First-principles data

The etch step *OH + *OH → *O + H2O(g) (H2O forming from OH and a neighbouring OH; once the site has reacted with 2 HCl) on bare α-Al2O3(1-102) (1.22 nm² cell) was studied in transition-state theory on r2SCAN+rVV10 (remark: not checked against measurements; the initial surface may have a lower form; the products lie above the transition state), where its log10 of the rate constant of crossing the barrier in s⁻¹ (25 °C) equals -11.3, its log10 of the rate constant of crossing the barrier in s⁻¹ (250 °C) equals -0.6 and its log10 of the rate constant of crossing the barrier in s⁻¹ (600 °C) equals 5.1. Within transition-state theory on r2SCAN+rVV10, the reaction O-H* + SiI4 → O-SiI3* + HI (first ligand exchange) on amorphous SiO2 with 4.1 OH per nm² (1.45 nm² cell) (remark: this method missed its lab check on barriers; one patch of a glass that a learned potential made) is found to have a log10 of the rate constant of crossing the barrier in s⁻¹ (from the adsorbed state, 300 °C) of 1.5 and a log10 of the rate constant of crossing the barrier in s⁻¹ (from the adsorbed state, 400 °C) of 3.1. Within transition-state theory on rev-vdW-DF2//r2SCAN+rVV10, the reaction SiCl3* + H* → SiCl2* + HCl(g) (elimination from an adsorbed fragment; the group's Cl leaves with the other site's H, and its Si atom bonds to that site) at the two atoms of one dimer (Ge-SiCl3 and Ge-H) on otherwise H-passivated Ge(001)-2×1 surface (cell cross-section 2.56 nm² parallel to the surface) (remark: not checked against measurements) is found to have a log10 of the rate constant of crossing the barrier in s⁻¹ (300 °C) of -6.7, a log10 of the rate constant of crossing the barrier in s⁻¹ (400 °C) of -3.6 and a log10 of the rate constant of crossing the barrier in s⁻¹ (500 °C) of -1.3. The reaction C2H5* → H* + C2H4(g) (β-hydride elimination; the group's β H atom goes to the Si atom that bore the alkyl) at the two atoms of one dimer (Si-C2H5 and Si-H) on otherwise H-saturated 3C-SiC(001)-2×1 slab (cell cross-section 1.52 nm² parallel to the surface) was studied in transition-state theory on rev-vdW-DF2//r2SCAN+rVV10 (remark: not checked against measurements; a lower path may exist; other bonds change too), where its log10 of the rate constant of crossing the barrier in s⁻¹ (1100 °C) equals 0.7, its log10 of the rate constant of crossing the barrier in s⁻¹ (1350 °C) equals 2.7 and its log10 of the rate constant of crossing the barrier in s⁻¹ (1600 °C) equals 4.1.